Q: What does ωB97M-V//ωB97X-D3(BJ) give for the gas-phase ligand exchange Ir(CH2CHCH2)(CO)3 + Zn(C2H5)2 → Ir(C2H5)(CO)3 + Zn(CH2CHCH2)(C2H5) (remark: not checked against measurements; DFT didn't confirm the whole path; the saddle lies below the separated products; part of the path wasn't followed, so the barrier may be higher)?
A: The enthalpy of the singlet transition state relative to the separated reactants at 298 K is 13.2 kJ mol⁻¹.

Task: estimate the r2SCAN+rVV10 result for the Pt(111)/wz-Al0.67Sc0.33N(0001)/Pt(111) heterostructure under short-circuit conditions (8 cation planes thick, ordered alloy with zigzag chains of the rarer cation, fcc Pt strained to fit the film, abrupt single-domain model, with Mo in place of the metal of the electrode's first plane at its top interface, polarized toward the top interface, at the interface that the polarization points away from) (remark: not checked against measurements; an electrode reconstructed).
Answer: interfacial N–Pt contact density (N in the film, Pt in the electrode) 10.9 per nm², minimum N(film)–Pt(electrode) interatomic distance d_min 2.09 Å, average N(film)–Pt(electrode) contact distance 2.12 Å, interfacial Sc–Pt contact density (Sc in the film, Pt in the electrode) 14.5 per nm², minimum Sc(film)–Pt(electrode) interatomic distance d_min 2.65 Å and average Sc(film)–Pt(electrode) contact distance 3.31 Å